{"compound": "Ga3AlO6", "space_group": "Cm", "system": "-1% uniaxial strain along [010]", "method": "PET-MAD-S 1.6 (machine-learned potential)", "total energy per atom referenced to zero strain [meV/atom]": 1.025, "axial stress under uniaxial loading (tensile positive) [GPa]": -3.090}
{"compound": "Co₃Fe₅", "space_group": "Cmmm, orthorhombic", "system": "+1.5% biaxial strain in the (001) plane, other dimensions held", "method": "SevenNet-0 (machine-learned potential)", "remark": "doubtful: it relaxed to a cell whose proportions differ from the given one's by over 8%", "total energy per atom referenced to zero strain [meV/atom]": 4.395, "mean in-plane stress σ∥ (positive = tensile) [GPa]": 4.411}
{"compound": "nevskite (bismuth monoselenide)", "system": "-2.4% biaxial strain in the (0001) plane, other dimensions held", "method": "SevenNet-l3i5+D3(BJ) (machine-learned potential)", "total energy per atom referenced to zero strain [meV/atom]": 10.33, "mean in-plane stress σ∥ (positive = tensile) [GPa]": -2.502}
{"compound": "ordered Sn₀.₂₅Si₀.₂₅Ge₀.₅", "space_group": "I4̄2d, tetragonal", "system": "-3% biaxial strain in the (001) plane", "method": "DFT-PBE", "total energy per atom referenced to zero strain [meV/atom]": 16.42, "mean in-plane stress σ∥ (positive = tensile) [GPa]": -3.558}
{"compound": "NiCoSi₄", "space_group": "R3̄m, rhombohedral", "system": "-2.4% biaxial strain in the (0001) plane, other dimensions held", "method": "PET-MAD-S 1.6 (machine-learned potential)", "total energy per atom referenced to zero strain [meV/atom]": 19.38, "mean in-plane stress σ∥ (positive = tensile) [GPa]": -10.98}
{"compound": "NiPdCo₂Ge₄", "space_group": "Pm, monoclinic", "system": "+1.5% biaxial strain in the (001) plane", "method": "PET-MAD-S 1.6 (machine-learned potential)", "total energy per atom referenced to zero strain [meV/atom]": 6.644, "mean in-plane stress σ∥ (positive = tensile) [GPa]": 2.717}
{"compound": "cubic perovskite cesium lead trifluoride", "system": "+1.5% biaxial strain in the (001) plane, other dimensions held", "method": "MACE-MPA-0 (machine-learned potential)", "total energy per atom referenced to zero strain [meV/atom]": 3.073, "mean in-plane stress σ∥ (positive = tensile) [GPa]": 1.336}
{"compound": "AlBNP", "space_group": "P-6m2", "system": "-4.5% uniaxial strain along [11-20], other dimensions held", "method": "DFT (LDA)", "total energy per atom referenced to zero strain [meV/atom]": 43.19, "axial stress under uniaxial loading (tensile positive) [GPa]": -22.58}
{"compound": "Sn3Si3N8", "space_group": "Pm", "system": "-1.2% biaxial strain in the (010) plane", "method": "DFT-PBEsol", "total energy per atom referenced to zero strain [meV/atom]": 4.052, "mean in-plane stress σ∥ (positive = tensile) [GPa]": -3.964}
{"compound": "KSbO2S", "space_group": "P4mm", "system": "+2.25% shear strain between [001] and [110]", "method": "DFT-PBE", "total energy per atom referenced to zero strain [meV/atom]": 0.750, "τ_shear [GPa]": 0.540}
{"compound": "Cr3Si-type RhNb₃", "system": "+1.6% biaxial strain in the (001) plane, other dimensions held", "method": "PET-OMAD-S (machine-learned potential)", "total energy per atom referenced to zero strain [meV/atom]": 11.13, "mean in-plane stress σ∥ (positive = tensile) [GPa]": 6.453}
{"compound": "Zn₄MgCaAs₄", "space_group": "P2/m, monoclinic", "system": "-2.4% biaxial strain in the (001) plane", "method": "LDA+U", "total energy per atom referenced to zero strain [meV/atom]": 10.65, "mean in-plane stress σ∥ (positive = tensile) [GPa]": -3.735}
{"compound": "tantala", "space_group": "Cmmm, orthorhombic", "system": "-1% uniaxial strain along [010]", "method": "PET-OMAD-S (machine-learned potential)", "total energy per atom referenced to zero strain [meV/atom]": 1.071, "axial stress under uniaxial loading (tensile positive) [GPa]": -2.506}
{"compound": "MgAgAs-type PtTiGe", "system": "-0.5% biaxial strain in the (111) plane", "method": "DFT-HSE06", "remark": "doubtful: it includes the strain energy of another functional's geometry", "total energy per atom referenced to zero strain [meV/atom]": 1.480}
{"compound": "rutile SnO2", "space_group": "P42/mnm", "system": "-1% biaxial strain in the (110) plane", "method": "DFT (LDA)", "total energy per atom referenced to zero strain [meV/atom]": 3.988, "mean in-plane stress σ∥ (positive = tensile) [GPa]": -5.569}
{"compound": "Ge2N2O", "space_group": "Cmc21", "system": "-1% uniaxial strain along [001]", "method": "MACE-MPA-0 (machine-learned potential)", "total energy per atom referenced to zero strain [meV/atom]": 0.843, "axial stress under uniaxial loading (tensile positive) [GPa]": -1.899}
{"compound": "alpha-cristobalite germania", "space_group": "P4₁2₁2, tetragonal", "system": "-1.2% biaxial strain in the (001) plane", "method": "DFT-PBEsol", "total energy per atom referenced to zero strain [meV/atom]": 0.887, "mean in-plane stress σ∥ (positive = tensile) [GPa]": -0.470}
{"compound": "Al₅Cr", "space_group": "P6₃22, hexagonal", "system": "-1.5% biaxial strain in the (0001) plane", "method": "MACE-MPA-0 (machine-learned potential)", "total energy per atom referenced to zero strain [meV/atom]": 4.086, "mean in-plane stress σ∥ (positive = tensile) [GPa]": -3.121}
{"compound": "potassium hexachlorostannate(IV)", "space_group": "Fm3̄m, cubic", "system": "+2.4% uniaxial strain along [110], other dimensions held", "method": "DFT (LDA)", "total energy per atom referenced to zero strain [meV/atom]": 0.851, "axial stress under uniaxial loading (tensile positive) [GPa]": 0.829}
{"compound": "wurtzite ZnO", "space_group": "P63mc", "system": "+3% biaxial strain in the (0001) plane, other dimensions held", "method": "Tersoff (force field)", "total energy per atom referenced to zero strain [meV/atom]": 20.48, "mean in-plane stress σ∥ (positive = tensile) [GPa]": 8.737}
{"compound": "BiSb3Se2Te4", "space_group": "Cm", "system": "-1.6% biaxial strain in the (001) plane", "method": "DFT-PBEsol", "total energy per atom referenced to zero strain [meV/atom]": 2.939, "mean in-plane stress σ∥ (positive = tensile) [GPa]": -0.974}
{"compound": "ordered Hf₀.₈Zr₀.₂C", "space_group": "R3̄m, rhombohedral", "system": "-1% biaxial strain in the (0001) plane", "method": "PET-OMat-S (machine-learned potential)", "total energy per atom referenced to zero strain [meV/atom]": 3.846, "mean in-plane stress σ∥ (positive = tensile) [GPa]": -4.943}
{"compound": "Fe₂Mn", "space_group": "P3̄m1, trigonal", "system": "-0.75% biaxial strain in the (10-10) plane", "method": "MEAM (force field)", "total energy per atom referenced to zero strain [meV/atom]": 1.315, "mean in-plane stress σ∥ (positive = tensile) [GPa]": -2.371}
{"compound": "rock-salt lithium chloride", "system": "+1% biaxial strain in the (111) plane", "method": "SevenNet-0 (machine-learned potential)", "total energy per atom referenced to zero strain [meV/atom]": 0.859, "mean in-plane stress σ∥ (positive = tensile) [GPa]": 0.797}
{"compound": "VCsBr₃", "space_group": "P6₃/mmc, hexagonal", "system": "-1.5% biaxial strain in the (0001) plane", "method": "PET-OMat-S+D3(BJ) (machine-learned potential)", "total energy per atom referenced to zero strain [meV/atom]": 1.476, "mean in-plane stress σ∥ (positive = tensile) [GPa]": -0.561}
{"compound": "GaInAsSb", "space_group": "Pmm2, orthorhombic", "system": "+0.8% biaxial strain in the (100) plane", "method": "PET-OMat-S (machine-learned potential)", "total energy per atom referenced to zero strain [meV/atom]": 1.087, "mean in-plane stress σ∥ (positive = tensile) [GPa]": 0.719}
{"compound": "filled skutterudite Fe₄LaP₁₂", "system": "-0.5% biaxial strain in the (001) plane", "method": "MACE-MPA-0 (machine-learned potential)", "total energy per atom referenced to zero strain [meV/atom]": 0.879, "mean in-plane stress σ∥ (positive = tensile) [GPa]": -2.023}
{"compound": "platinum(IV) sulfide", "system": "atomically thin sheet, +4% biaxial strain in its plane", "method": "PET-OMAD-S (machine-learned potential)", "total energy per atom referenced to zero strain [meV/atom]": 31.96, "average in-plane stress (tensile positive) [N/m]": 3.379}
{"compound": "TlCsF₃", "space_group": "Fm3̄m, cubic", "system": "-2% biaxial strain in the (001) plane", "method": "PET-MAD-S 1.6 (machine-learned potential)", "total energy per atom referenced to zero strain [meV/atom]": 4.805, "mean in-plane stress σ∥ (positive = tensile) [GPa]": -1.827}
{"compound": "ordered NiSn₀.₇₅Si₀.₂₅", "space_group": "Pm, monoclinic", "system": "+1.5% biaxial strain in the (010) plane", "method": "MACE-MPA-0 (machine-learned potential)", "total energy per atom referenced to zero strain [meV/atom]": 0.943, "mean in-plane stress σ∥ (positive = tensile) [GPa]": 0.583}
{"compound": "Fe2Co3Pt3", "space_group": "P-4m2", "system": "+1.6% biaxial strain in the (001) plane", "method": "CHGNet 0.3.0 (machine-learned potential)", "total energy per atom referenced to zero strain [meV/atom]": 1.316, "mean in-plane stress σ∥ (positive = tensile) [GPa]": 1.130}
{"compound": "gallium(III) arsenide", "system": "-1.5% biaxial strain in the (001) plane", "method": "rSCAN", "total energy per atom referenced to zero strain [meV/atom]": 4.199, "mean in-plane stress σ∥ (positive = tensile) [GPa]": -1.988}